Computed values

Within optB88-vdW//rev-vdW-DF2, Al(CH3)3 adsorbed on Mo(321) already carrying 3.6 N(CH3)2 adsorbates per square nanometre (slab area 1.11 × 10⁻¹⁴ cm² per cell) (remark: the same calculation in rev-vdW-DF2 missed its lab check on clean surfaces; the layer rearranges into a higher form than its reference, and a lower one may exist; an adsorbed state may be short-lived; it may split as it lands) is found to have a surface binding energy of the adsorbate, Eb (negative if bound) of -0.53 eV and a change in adsorption energy relative to the clean surface (positive = weaker binding) of 1.84 eV.